Sc4PdCo3 (R-3m) was studied in r2SCAN, where its ΔHf equals -0.40 eV/atom. BaCaSb (P4/nmm) was studied in PET-MAD-S 1.6 (machine-learned potential), where its ΔHf equals -1.08 eV/atom. Within r2SCAN+D3(BJ), C10H10AuN2Se8 (P-1) is found to have a ΔHf of 0.10 eV/atom. Within PBEsol, Ga2F3 (C2/m) is found to have a ΔHf of -1.99 eV/atom. Within PBEsol, CuZnS2O8 (C2/m) is found to have a ΔHf of -1.30 eV/atom. Within vdW-DF-cx, MgSnSSe (P6_3mc) (remark: doubtful: it includes the strain energy of another functional's geometry) is found to have a ΔHf of -0.86 eV/atom. Within LDA, SrAg2C2O6 (P-3) (remark: doubtful: it includes the strain energy of another functional's geometry) is found to have a ΔHf of -1.56 eV/atom. C5H4N2S2 (P2_1/m) was studied in r2SCAN+D3(BJ), where its ΔHf equals 0.04 eV/atom. Within WC, HfInS2 (R-3m) (remark: doubtful: it includes the strain energy of another functional's geometry) is found to have a ΔHf of -1.17 eV/atom. Al3MoC4 (R-3m) was studied in HSE06, where its ΔHf equals 0.35 eV/atom. MgCr3VS8 (R3m) was studied in PBEsol, where its ΔHf equals -0.83 eV/atom. Within r2SCAN+D3(BJ), MgAl2Nb6C3 (Cm) (Cm-ordered, unlike-pair fraction 33%) is found to have a ΔHf of -0.52 eV/atom. Within r2SCAN+rVV10, GeBi4Se7 (P-3m1) is found to have a ΔHf of -0.39 eV/atom. Hg4SnSe2Te3 (R-3m) was studied in r2SCAN, where its ΔHf equals -0.15 eV/atom. ordered Sn0.5Si3.5C (Cm) was studied in HSE06 (remark: doubtful: it includes the strain energy of another functional's geometry), where its ΔHf equals 0.27 eV/atom. B2NP (Pmma) was studied in r2SCAN+D3(BJ), where its ΔHf equals -0.33 eV/atom.